We ran AM05 on a thin film exposing the (001) face of Mo2WSi6 (~10 Å thick ({100} of the parent tetragonal lattice)) and found that its work function Φ is 4.58 eV.